Ag3AsO4 (P-43n), at p = 2 GPa; SG4; density of states within about 0.4 eV of the Fermi level: 0.315 states/eV per atom
trigonal Se (P3121), +3% uniaxial strain along [11-20]; vdW-DF2; lowest optical phonon at the zone centre (negative if imaginary): 92.82 cm⁻¹
CsNaBi2Ti4O12 (Amm2); DFT-HSE06; calculated smallest direct gap: 4.220 eV
Ta3Mo5 (P4/mmm); HSE12s; density of states within about 0.2 eV of the Fermi level: 0.409 states/eV per atom; shear modulus (Hill average): 103.3 GPa; Young's modulus (Hill average): 273.9 GPa; elastic constant C11: 481.2 GPa; elastic constant C12: 153.6 GPa; elastic constant C13: 162.0 GPa
ZnSb2Te (R3m); rev-vdW-DF2; formation energy: -0.12 eV/atom
MnFeCoNi (R3m), +3% (0001) biaxial strain; DFT-r2SCAN; density of states within about 0.2 eV of the Fermi level: 0.773 states/eV per atom; mean Fermi velocity: 2.938 10⁵ m/s; spin polarisation near the Fermi level: -55.28 %; largest spin moment on one atom: 3.226 μB
CBr3F (Pnma); r²SCAN+D3(BJ); lowest optical phonon at the zone centre (negative if imaginary): 13.95 cm⁻¹
CsPbSiO3F (P-6m2); WC; formation energy: -1.99 eV/atom
MnFe2Si (P4/mmm), spins up-up-down; DFT-PBEsol; mean distance to the nearest neighbour: 2.393 Å
K3AsP2 (C2/c), uniaxial [100] strain of +1.6%; DFT (LDA); energy relative to the unstrained cell: -0.060 meV/atom; uniaxial stress, positive in tension: 0.082 GPa
Ru4Ir5 (I4/mmm); DFT-PBEsol; lowest optical phonon at the zone centre (negative if imaginary): 129.6 cm⁻¹
Li2ZrBr6 (P-31m); RS-DDH; calculated smallest direct gap: 4.615 eV
SrNiBr6 (R-3); DFT-PBEsol; calculated band gap: 0.39 eV
bixbyite In2O3 (Ia-3), +1.5% biaxial strain in the (111) plane; SevenNet-l3i5 (machine-learned potential); energy relative to the unstrained cell: 4.062 meV/atom; mean in-plane stress, positive in tension: 3.122 GPa
Ti2SiWC4 (P3m1); DFT-r2SCAN; volume: 12.3 Å³/atom
Sn3Pb3S2Te4 (Pm); DFT-HSE06; volume: 31.2 Å³/atom